Within HSE06@PBE, GaNO4 (P3121) is found to have a computed energy gap of 6.20 eV.

Within GGA-PBE, a 2D sheet of Al2GaIn3Se6 (uniaxial strain ε_xx = +2.25%, x ∥ shortest lattice vector) (remark: doubtful) is found to have an electron affinity (EA) of 4.61 eV.